Simulation summary

| crystal | space group | case | functional | formation enthalpy [eV/atom] |
|---|---|---|---|---|
| Sb2S3 | C2/m | sheet, 1 layer | PBE+D3(BJ) | -0.30 |